Computed values

r²SCAN+rVV10 gives one H2O molecule on free-standing graphene with a divacancy whose 4 rim atoms are replaced by N (remark: r2SCAN+rVV10 missed its lab check on the few such cases measured; one such state, which may not be the lowest) an energy relative to the free gas, dissociated and chemisorbed of -0.213 eV.
r²SCAN+rVV10 gives one Ca atom on free-standing monolayer 1H-WSe2 with a vacancy of one W and three of its Se neighbours (cut from the upper face) (where it lands from above) (remark: this method missed its lab check) an out-of-plane position relative to the sheet centre plane of 0.96 Å.
PBEsol ΔSCF on r²SCAN+rVV10 geometries gives a Cl atom (bonded to B, and to Hf of the surface; accepting an H bond from N) of intact adsorbed BCl3 on aminated monoclinic HfO2(001) slab with 3.8 NH2 and 3.8 OH per nm², both in bridge sites (0.95 nm⁻² coverage) (remark: not checked against measurements; the surface is metastable, as it has a lower form) a Cl 2p3/2 core-electron binding energy shift (ΔCEBE) relative to Cl bound to B in an isolated BCl3 molecule of -3.24 eV.
RPBE//rev-vdW-DF2 predicts that atomic H on CH2CHCH2-precovered Ir(211) (1.8 CH2CHCH2/nm²) (slab area 1.09 × 10⁻¹⁴ cm² per cell) (remark: the same calculation in rev-vdW-DF2 missed its lab check on clean surfaces) has an energy of formation from H2(g) of -0.60 eV and a coverage-induced change in adsorption energy from the clean surface (positive if weaker) of 0.05 eV.
harmonic transition-state theory on r²SCAN+rVV10//rev-vdW-DF2 gives the reaction Al(CH3)2Cl* → Al(CH3)2* + Cl* on Al/Ni-terminated NiAl(110) precovered with 8.5 CO per nm² (0.94 nm² cell) (remark: the same calculation in rev-vdW-DF2 missed its lab check on clean surfaces' barriers; the saddle has no imaginary mode on a rigid slab; any barrier to entering the layer is left out; may be too fast, as any rise to the separated fragments isn't counted) a log₁₀ of the reaction probability per gas-surface collision at 300 °C, without blocking by the layer of -4.1.
HSE06 predicts that the scandium-scandium pair (Sc_Mg–Sc_Mg) in rock-salt magnesium monoxide (global-minimum configuration found for each charge state) (remark: the pair may not be bound; not checked against measurements) has a relaxation volume of the defect with charge +2, electron chemical potential at the VBM of 10.5 Å^3, a V_rel (q = +2, EF = CBM) of 31.2 Å^3, a lowest (most negative or least positive) strain derivative of the formation energy among defect orientations, (001) biaxial tension, charge state +2, Fermi level at the valence band maximum of -151 meV/%, a max. slope of formation energy vs. (001) biaxial tensile strain across orientational variants of the defect, q = +2, EF = VBM of -148 meV/%, a minimum ∂E_form/∂ε over orientations, uniaxial tension along [110] with lateral relaxation, charge state +2, Fermi level at Ev of -75 meV/% and a max. dE_f/dε over orientations (uniaxial stress ∥ [110], tensile ε > 0, q = +2, EF = E_VBM) of -69 meV/%.
r²SCAN predicts that the titanium-gallium pair (Ti_Si–Ga_Si) in 4H-carborundum (4H polytype, charge -1, on the Si site with 4 C at 1.89 to 1.90 Å and the Si site with 4 C at 1.88 to 1.89 Å, atom: C with 2 Si at 1.83 Å, 1 Ti at 1.97 Å and 1 Ga at 2.01 Å, 2.0 Å from the defect) has a ground-state partial charge on carbon from Bader analysis of -2.28 e and a Bader charge difference Δq of C (defective minus pristine crystal) of 0.49 e.
r²SCAN gives an O atom (bonded to 1 In and 2 Ga; 2.75 Å from the defect) at an O vacancy (charge +2; the missing O was bonded to 1 In, 1 Ga and 2 Zn; nearest metals Zn at 1.9 Å, Ga at 2.0 Å, Zn at 2.4 Å, In at 2.5 Å and Ga at 3.2 Å) in amorphous InGaZnO4 (remark: such values missed their lab check; a learned potential made the glass) a ¹⁷O quadrupolar coupling constant C_Q of 5.41 MHz and an electric-field-gradient (EFG) asymmetry η of 0.15.
HSE06 predicts that the zinc-magnesium pair (Zn_Ga–Mg_Ga) in wurtzite gallium mononitride (charge 0, spin 1, about Cs symmetry, nucleus: Ga with 4 N at 1.94 to 1.95 Å, 4.91 Å from the atom with the most spin, mean of 2 alike) (remark: probably depends on the cell's size) has a spin-up minus spin-down electron count in the atom's Voronoi cell of 0.000 electrons, a s contribution to the site's PAW-sphere spin magnetisation of -0.002 electrons and an integrated d spin density inside the atomic PAW sphere of 0.005 electrons.
DD-RSH-CAM predicts that cobalt substituting for silicon (Co_Si) in zinc-blende GeSi (remark: may be too deep; unreliable, as a larger cell changes the relaxation energy greatly; this method missed its lab check on levels) has a lattice relaxation energy for electron capture by the 0 charge state of 0.11 eV.
harmonic transition-state theory on RPBE//rev-vdW-DF2 predicts that N2O(a) → N2(a) + O(a) on Ru(0001) precovered with 1.3 hexafluoroacetylacetonato ligands/nm² (1.59 nm² cell, hfac: hexafluoroacetylacetonate) has a log10 of the forward rate coefficient in s⁻¹ at 200 °C of 10.3, a log10 of the forward rate coefficient in s⁻¹ at 300 °C of 10.7, a log10 of the forward rate coefficient in s⁻¹ at 400 °C of 11.0, a lg(k_rev/s⁻¹) at 300 °C, site-normalised, unit coverages of -17.1 and a log₁₀ of the reaction probability per gas-surface collision at 300 °C, without blocking by the layer of -5.0.
harmonic transition-state theory on r²SCAN+rVV10//rev-vdW-DF2 predicts that CH2CHCH2(ads) → CH2CHCH(ads) + H(ads) on CoSi2(110) with mixed Co/Si termination (remark: the same calculation in rev-vdW-DF2 missed its lab check on barriers) has a log10 of the forward rate coefficient in s⁻¹ at 200 °C of 6.8, a log10 of the forward rate coefficient in s⁻¹ at 300 °C of 7.8, a log10 of the forward rate coefficient in s⁻¹ at 400 °C of 8.5 and a lg(k_rev/s⁻¹) at 300 °C, site-normalised, unit coverages of 4.6.
PBEsol + non-self-consistent spin-orbit coupling on rescaled r²SCAN geometries predicts that a free-standing 1.46 nm thick (110) film of OsSi (Pm-3m) (7 atomic layers, 300 K, current along [1-10]) (remark: not checked against measurements) has a G_ball/W of 7.36 G₀/nm, an area-specific ballistic conductance G_bal/A of 0.392 ×10¹⁵ S/m², a specific ballistic conductance (G/A) divided by its bulk value of 1.15 and a conductivity normalised by its bulk value at the same constant τ of 0.617.
r²SCAN predicts that nitrogen substituting for oxygen (N_O) in theta-aluminium oxide (on O bonded to 3 Al at 1.83 Å on average, magnetization 0 μB per cell at charge +3 and 1 μB per cell at charge +2) (remark: it has rearranged away from the named sites; the same atoms are lower as another defect; one charge would lose its carrier to a band) has a generalized coordinate change ΔQ, charge states +3/+2 of 4.56 amu^½ Å and a maximum atomic displacement between charge states +3 and +2 of 0.65 Å.
PBEsol predicts that the band of the rock of CH3 bonded to Si (the 3rd highest in wavenumber of 3 such; one mode per cell) at the reacting site after the step Si-H* + SiMe3(NMe2) → Si-SiMe3* + HNMe2 on Si(110), with one H on each top Si atom (1.3 nm² cell) (remark: not checked against measurements; the product may have lower forms; rough, from few k-points) has an IIR per cell (in-plane, x + y) of 1.1 km/mol.
rev-vdW-DF2 gives Ti(CH3)2Cp2 adsorbed on Si-terminated C54-TiSi2(111) precovered with 3.9 N(CH3)2 per nm² (slab area 1.82 × 10⁻¹⁴ cm² per cell) (remark: the search may have missed a lower arrangement of the layer) a net Bader charge of the adsorbate of -0.01 e, an adsorbate-induced work function change of 0.19 eV and an upper end of the adsorbate's harmonic vibrational spectrum of 3166 cm-1.